DFT results

Q: What does DFT (r2SCAN) give for Zr$_{2}$OsPd$_{2}$Cd$_{2}$ (#139)?
A: The heat of formation is -0.5 eV atom⁻¹.

Q: What does DFT (r2SCAN) give for Nb$_{2}$O$_{5}$ (#18)?
A: The heat of formation is -2.9 eV atom⁻¹.
Experimentally, Nb2O5 (phase not stated) has a formation enthalpy of -463.2 kcal/mol (298 K).

Task: estimate the DFT-PBEsol result for Sc$_{3}$Al (#194).
Answer: heat of formation -0.3 eV atom⁻¹

Task: estimate the hybrid DFT (HSE06) result for Bi$_{2}$O$_{2}$Te (#164).
Answer: heat of formation -0.7 eV atom⁻¹

Q: What does DFT (r2SCAN) give for ZrPt5Al (C2/m)?
A: The heat of formation is -1.0 eV atom⁻¹.

Q: What does r2SCANh give for Pt$_{35}$GeS$_{36}$ (#25)?
A: The heat of formation is -0.6 eV atom⁻¹.

Q: What does r2SCAN+rVV10 give for Ta$_{2}$W$_{2}$O$_{11}$ (#5)?
A: The heat of formation is -2.7 eV atom⁻¹.

Q: What does DFT (r2SCAN) give for CdO7WY2 (Cmcm, #63)?
A: The heat of formation is -2.9 eV atom⁻¹.

Task: estimate the DFT (r2SCAN) result for Tm$_{2}$CuAl (#123).
Answer: heat of formation -0.4 eV atom⁻¹

Task: estimate the HSEsol result for CaZnSiO$_{4}$ (#62).
Answer: heat of formation -2.7 eV atom⁻¹

Task: estimate the r2SCAN+rVV10 result for Pb$_{2}$Sc$_{5}$Zr$_{2}$N$_{6}$ (#194).
Answer: heat of formation -1.8 eV atom⁻¹

Task: estimate the r2SCANh result for WSi$_{2}$N$_{4}$ (#194).
Answer: heat of formation -1.1 eV atom⁻¹

Q: What does DFT (r2SCAN) give for Sc2TeS (R-3m)?
A: The heat of formation is -1.7 eV atom⁻¹.

Q: What does HSE06+D3 give for Ca3Cd7(OH)10Cl10 (P2/m)?
A: The heat of formation is -1.5 eV atom⁻¹.

Q: What does r2SCAN+rVV10 give for Ag$_{2}$(AsF$_{6}$)F (#227)?
A: The heat of formation is -1.9 eV atom⁻¹.

Q: What does DFT-PBEsol give for PbCu$_{16}$Be$_{7}$Ge$_{7}$SiSe$_{32}$ (#111)?
A: The heat of formation is -0.3 eV atom⁻¹.

Q: What does DFT (r2SCAN) give for Ba2BiRuO6 (P63/mmc)?
A: The heat of formation is -2.0 eV atom⁻¹.

Task: estimate the DFT (r2SCAN) result for Mg$_{5}$Sn$_{2}$ (#72).
Answer: heat of formation -0.1 eV atom⁻¹

Task: estimate the r2SCANh result for Tl$_{2}$Mg$_{15}$Be$_{15}$S$_{32}$ (#3) (no spin).
Answer: heat of formation -1.3 eV atom⁻¹

Task: estimate the DFT (r2SCAN) result for Ni$_{6}$Zn$_{2}$Ga$_{3}$Al (#156).
Answer: heat of formation -0.4 eV atom⁻¹

Task: estimate the DFT (r2SCAN) result for Hf$_{6}$IrGa$_{2}$ (#63).
Answer: heat of formation -0.4 eV atom⁻¹

Q: What does r2SCAN+rVV10 give for CsPt2Te3 (P-3m1)?
A: The heat of formation is -0.7 eV atom⁻¹.

Task: estimate the DFT (r2SCAN) result for W$_{2}$ReAl$_{2}$ (#65).
Answer: heat of formation -0.2 eV atom⁻¹

Q: What does DFT (r2SCAN) give for Rh$_{3}$Ir$_{3}$GeAs$_{3}$ (#187)?
A: The heat of formation is -0.3 eV atom⁻¹.